Simulation summary

PBEsol gives the YLuS$_3$ (110) surface (Cmcm, No. 63) (14.3 Å thick film) a surface energy γ of 1.1 J/m^2.

rev-vdW-DF2 predicts that a neutral N interstitial in In3N2P (P1) (24-atom cell, from the pure elements) (remark: doubtful: it includes the strain energy of another functional's geometry) has a defect formation enthalpy ΔH$_f$ of 2.3 eV.

r2SCAN gives Ca$_3$Ag$_3$AsSb$_2$ (P$\bar{6}$2m, No. 189) an a-axis lattice constant of 7.436 Å, a lattice parameter c of 4.487 Å, a volumetric mass density of 5.891 g cm⁻³, an avg. NN distance r$_{NN}$ of 2.905 Å and a minimum atomic pair distance r$_{min}$ of 2.869 Å.

r2SCAN predicts that a neutral Mn vacancy defect (Vac$_{Mn}$) (site 2 of 2) in NbMn$_2$ Laves phase (periodic cell with 36 atoms) has a mean radial displacement of the defect's first coordination shell (positive outward) of -0.067 Å and a largest host-atom relaxation distance of 0.081 Å.